DFT results

crystal & symmetry & system & method & density of states within about 0.4 eV of the Fermi level [states/eV per atom] \\
\hline
monoclinic Pt$_{4}$MoHfSi$_{6}$ & Pm & V$_{\mathrm{Pt}}$ (q = 0) (site 1 of 4), 24-atom cell & OFR2 & 0.304 \\